DFT results

Within rVV10, Ti2TaW2Mo4 (1 0 0) in C2/m (6.4 Å film) (remark: doubtful: it includes the strain energy of another functional's geometry) is found to have a specific surface energy of 3.29 J/m^2.
Within r2SCAN+rVV10, SrLaTeSe (11-20) in R3m (11.0 Å film) is found to have a specific surface energy of 0.89 J/m^2.
Within DFT-r2SCAN, PtAu3 (1 1 0) in Pmmm (4.6 Å film) is found to have a specific surface energy of 1.11 J/m^2.
Within DFT-HSE06, YNiIn (10-10) in P-62m (12.7 Å film) (remark: doubtful: it includes the strain energy of another functional's geometry) is found to have a specific surface energy of 1.46 J/m^2.
The (10-10) surface of Cu5In in P-62m (15.9 Å film) was studied in MACE-MPA-0 (machine-learned potential), where its specific surface energy equals 1.38 J/m^2.
HfPdAgAl (1 1 0) in F-43m (11.4 Å film) was studied in MS-PBEl, where its specific surface energy equals 1.48 J/m^2.
ScAg2Zn (1 1 0) in P4mm (4.7 Å film) was studied in r2SCAN+D3(BJ), where its specific surface energy equals 1.30 J/m^2.
Within DFT-PBEsol, MoRu2Ni (1 0 0) in Imm2 (8.1 Å film) is found to have a specific surface energy of 3.05 J/m^2.
Within TM, SrCaPtAl (11-20) in R3m (12.9 Å film) (remark: doubtful: it includes the strain energy of another functional's geometry) is found to have a specific surface energy of 0.87 J/m^2.
Within PET-MAD-S 1.6 (machine-learned potential), Au3CuIn (0 0 1) in P21/c (12.5 Å film) is found to have a specific surface energy of 0.87 J/m^2.
Within DFT-r2SCAN, Mg3WRh4 (1 0 0) in I4/mmm (8.7 Å film) is found to have a specific surface energy of 1.90 J/m^2.
MgAg2Cu (1 1 0) in Fm-3m (11.1 Å film) was studied in DFT-HSE06 (remark: doubtful: it includes the strain energy of another functional's geometry), where its specific surface energy equals 0.95 J/m^2.
RhCoAl2 (1 1 0) in Fm-3m (16.4 Å film) was studied in DFT-r2SCAN, where its specific surface energy equals 2.13 J/m^2.
BaCoSi2 (1 0 0) in Pmmn (5.8 Å film) was studied in DFT (LDA) (remark: doubtful: it includes the strain energy of another functional's geometry), where its specific surface energy equals 1.40 J/m^2.
Within DFT-r2SCAN, WPd2 (1 0 0) in Immm (4.1 Å film) is found to have a specific surface energy of 2.46 J/m^2.
Within DFT-r2SCAN, the (100) surface of NbRh in Pmma (6.8 Å film) is found to have a specific surface energy of 2.39 J/m^2.
The (10-10) surface of Mg4AuZn3 in R-3m (5.3 Å film) was studied in HSE03 (remark: doubtful: it includes the strain energy of another functional's geometry), where its specific surface energy equals 0.74 J/m^2.
Within DFT-HSE06, the (11-20) surface of BaIrSbO6 in P312 (10.6 Å film) is found to have a specific surface energy of 0.85 J/m^2.
Ca4LaSe5 (1 0 0) in I4/mmm (8.3 Å film) was studied in HISS (remark: doubtful: it includes the strain energy of another functional's geometry), where its specific surface energy equals 0.88 J/m^2.
The (110) surface of HfTi2Se in Cmcm (9.9 Å film) was studied in HISS (remark: doubtful: it includes the strain energy of another functional's geometry), where its specific surface energy equals 2.03 J/m^2.
The (110) surface of ScPt2In in P4/mmm (17.0 Å film) was studied in PET-MAD-S 1.6 (machine-learned potential), where its specific surface energy equals 1.01 J/m^2.
Within DFT-r2SCAN, the (001) surface of Hf2CoN2 in I4/mmm (17.4 Å film) (remark: doubtful: the cells may be in different spin or electronic states, so their differences needn't come from the stated change) is found to have a specific surface energy of 1.59 J/m^2.
The (100) surface of Ga5As3Sb2 in I-4m2 (4.1 Å film) was studied in HISS, where its specific surface energy equals 0.53 J/m^2.
Within r2SCAN+rVV10, cobalt pyrophosphate (0 1 0) in P21/c (9.7 Å film) (remark: not the ground state) is found to have a specific surface energy of 0.84 J/m^2.
Within DFT (LDA), CaAg2TeSe4 (1 1 0) in Imma (11.3 Å film) (remark: doubtful: it includes the strain energy of another functional's geometry) is found to have a specific surface energy of 0.42 J/m^2.
Within DFT (LDA), silver tetrabromomercurate (1 0 1) in I-42m (10.7 Å film) (remark: doubtful: it includes the strain energy of another functional's geometry) is found to have a specific surface energy of 0.15 J/m^2.
Within optB86b-vdW, Sr2CaAu (1 1 0) in Pnma (9.4 Å film) (remark: doubtful: it includes the strain energy of another functional's geometry) is found to have a specific surface energy of 0.58 J/m^2.
Within DFT-HSE06, Mg2V3O8 (1 0 0) in C2/m (4.9 Å film) is found to have a specific surface energy of 0.95 J/m^2.
The (11-20) surface of TiCo2P2 in P-3m1 (5.4 Å film) was studied in DFT (LDA) (remark: doubtful: it includes the strain energy of another functional's geometry), where its specific surface energy equals 2.50 J/m^2.
Within r2SCAN+D3(BJ), TiV2 (10-10) in P63/mmc (8.7 Å film) is found to have a specific surface energy of 2.62 J/m^2.
Nb3Ru (1 0 0) in Immm (9.6 Å film) was studied in r2SCAN+SOC (remark: doubtful: it includes the strain energy of another functional's geometry), where its specific surface energy equals 2.86 J/m^2.
Within DFT-HSE06, the (11-20) surface of Ga3BN2P2 in P3m1 (5.0 Å film) (remark: doubtful: it includes the strain energy of another functional's geometry) is found to have a specific surface energy of 0.69 J/m^2.